Simulation summary

We ran PET-OMat-S (machine-learned potential) on HfCo₄Ga₃ [I4/mmm] and found that its shear modulus (Hill average) is 47.14 GPa, its Young's modulus (Hill average) is 129.1 GPa, its elastic constant C11 is 258.0 GPa, its elastic constant C12 is 72.23 GPa, its elastic constant C13 is 159.6 GPa and its elastic constant C33 is 182.0 GPa.
We ran PBEsol on Mn2CoSi [F-43m] (remark: doubtful: the cell is unstable against strain in DFT) and found that its shear modulus (Hill average) is 108.5 GPa, its Young's modulus (Hill average) is 283.9 GPa, its elastic constant C11 is 321.5 GPa, its elastic constant C12 is 208.2 GPa, its elastic constant C44 is 167.4 GPa and its Poisson's ratio (Hill average) is 0.308.
When ZrPt2S3Se3 [P3m1] is calculated with rVV10, the shear modulus (Hill average) is 30.69 GPa, the Young's modulus (Hill average) is 75.56 GPa, the elastic constant C11 is 149.9 GPa, the elastic constant C12 is 40.67 GPa, the elastic constant C13 is 23.11 GPa and the elastic constant C33 is 39.69 GPa.
When Y₃Au₂Cd₃ [P6̄2m] is calculated with PET-OMat-S (machine-learned potential), the shear modulus (Hill average) is 24.47 GPa, the Young's modulus (Hill average) is 65.08 GPa, the elastic constant C11 is 95.23 GPa, the elastic constant C12 is 56.49 GPa, the elastic constant C13 is 46.95 GPa and the elastic constant C33 is 85.51 GPa.
We ran MACE-MPA-0 (machine-learned potential) on VAu₃ [Pm3̄m] and found that its shear modulus (Hill average) is 27.32 GPa, its Young's modulus (Hill average) is 76.20 GPa, its elastic constant C11 is 139.0 GPa, its elastic constant C12 is 111.3 GPa, its elastic constant C44 is 42.93 GPa and its Poisson's ratio (Hill average) is 0.395.
We ran PET-OMAD-S (machine-learned potential) on CsKMgPb [Amm2] and found that its shear modulus (Hill average) is 5.72 GPa, its Young's modulus (Hill average) is 14.44 GPa, its energy relative to the P21/m structure is 7.74 meV/atom, its Poisson's ratio (Hill average) is 0.263, its longitudinal speed of sound in a polycrystal is 2.144 km/s and its transverse speed of sound in a polycrystal is 1.217 km/s.
We ran rigid-ion Morse (force field) on Sr₂ZrSnO₆ [P2₁/c] and found that its shear modulus (Hill average) is 85.34 GPa, its Young's modulus (Hill average) is 215.8 GPa, its Poisson's ratio (Hill average) is 0.264, its longitudinal speed of sound in a polycrystal is 6.756 km/s, its transverse speed of sound in a polycrystal is 3.825 km/s and its elastic Debye temperature is 529.3 K.
We ran PET-MAD-S 1.6 (machine-learned potential) on In₅AsAlP₇ [R3m] and found that its shear modulus (Hill average) is 27.90 GPa, its Young's modulus (Hill average) is 73.24 GPa, its elastic constant C11 is 110.0 GPa, its elastic constant C12 is 54.00 GPa, its elastic constant C13 is 36.94 GPa and its elastic constant C33 is 110.9 GPa.
When ZrMo₂CrN₄ [P3m1] is calculated with MACE-MPA-0 (machine-learned potential), the shear modulus (Hill average) is 135.0 GPa, the Young's modulus (Hill average) is 351.4 GPa, the elastic constant C11 is 427.4 GPa, the elastic constant C12 is 165.8 GPa, the elastic constant C13 is 232.8 GPa and the elastic constant C33 is 598.7 GPa.
When AlTe₂ [P1̄] is calculated with r²SCAN+D3(BJ), the shear modulus (Hill average) is 11.24 GPa, the Young's modulus (Hill average) is 27.92 GPa and the Poisson's ratio (Hill average) is 0.242.
When cubic Laves phase LaAl₂ is calculated with SevenNet-l3i5 (machine-learned potential), the shear modulus (Hill average) is 14.86 GPa, the Young's modulus (Hill average) is 41.40 GPa, the elastic constant C11 is 100.6 GPa, the elastic constant C12 is 46.36 GPa, the elastic constant C44 is 9.71 GPa and the Poisson's ratio (Hill average) is 0.393. In the lab, it shows a C11 of 144 GPa.
When KLaTi₂O₆ [P4/mmm] is calculated with r2SCAN, the shear modulus (Hill average) is 111.1 GPa, the Young's modulus (Hill average) is 279.6 GPa, the elastic constant C11 is 337.0 GPa, the elastic constant C12 is 102.1 GPa and the elastic constant C13 is 126.8 GPa.
When NbPd2Au [R-3m] is calculated with PET-MAD-S 1.6 (machine-learned potential), the shear modulus (Hill average) is 17.25 GPa, the Young's modulus (Hill average) is 49.73 GPa, the elastic constant C11 is 168.0 GPa, the elastic constant C12 is 143.7 GPa, the elastic constant C13 is 109.3 GPa and the elastic constant C33 is 216.8 GPa.
When Fe₃CoPd₂ [C2/m] is calculated with EAM (force field), the shear modulus (Hill average) is 50.43 GPa, the Young's modulus (Hill average) is 137.3 GPa, the Poisson's ratio (Hill average) is 0.361, the longitudinal speed of sound in a polycrystal is 4.941 km/s, the transverse speed of sound in a polycrystal is 2.304 km/s and the elastic Debye temperature is 330.2 K.
We ran PET-OMAD-S (machine-learned potential) on Li₂InBS₄ [I4̄] and found that its shear modulus (Hill average) is 17.86 GPa, its Young's modulus (Hill average) is 47.92 GPa, its elastic constant C11 is 72.08 GPa, its elastic constant C12 is 29.09 GPa, its elastic constant C13 is 47.62 GPa and its elastic constant C33 is 63.41 GPa.
We ran PET-OMat-S (machine-learned potential) on LaRuOsSi₂ [I4̄m2] and found that its shear modulus (Hill average) is 74.15 GPa, its Young's modulus (Hill average) is 185.8 GPa, its elastic constant C11 is 247.4 GPa, its elastic constant C12 is 101.4 GPa, its elastic constant C13 is 76.92 GPa and its elastic constant C33 is 158.1 GPa.